Calculated properties

[r2SCAN] Sr2CaGe2N2 in P21/m, (101) surface: work function = 2.6 eV
[r2SCAN] D019 Co3Pt in P63/mmc, (0001) surface: work function = 4.9 eV
[r2SCAN] Ti2In2N in R-3m, (0001) surface: work function = 4.0 eV
[r2SCAN] ErNi2P2 in I4/mmm, no. 139, (114) facet, spin-unpolarized: work function = 3.8 eV
[r2SCAN] Au3NiSc4 in P4/mmm, no. 123, (214) facet, spin-unpolarized: work function = 3.5 eV
[r2SCAN] AlN3Ti4 in P6_3/mmc, no. 194, (10-10) facet: work function = 3.5 eV
[r2SCAN] Ga3Rh2Sr in Cmcm, no. 63, (010) facet: work function = 3.4 eV
[r2SCAN] Re3Rh in P6_3/mmc, no. 194, (10-10) facet: work function = 4.8 eV
[r2SCAN] LaRuGe2 in P21/m, (111) surface: work function = 3.9 eV
[r2SCAN] GeHLa in Pnma, no. 62, (211) facet: work function = 3.3 eV
[r2SCAN+rVV10] CuNb2Si2 in Immm, no. 71, (110) facet: work function = 4.5 eV
[r2SCAN] Pt6Si5 in P21/m, (10-1) surface: work function = 4.8 eV